{"formula": "α-cristobalite SiO2(101) with 4.9 single silanols per nm²", "case": "band of the symmetric C-H stretch of CH3 bonded to C (one mode per cell) at the reacting site after the step O-MoCl4* + BEt3 → O-MoEtCl3* + BEt2Cl (earlier: MoCl5 binds at O-H and loses Cl as HCl), 1.6 nm² cell", "xc": "r2SCAN+rVV10", "remark": "such values missed their lab check in r2SCAN+rVV10; the product may have lower forms", "harmonic wavenumber [cm-1]": 2990, "anharmonic wavenumber (Morse estimate) [cm-1]": 2864, "harmonic wavenumber with D in place of H [cm-1]": 2149}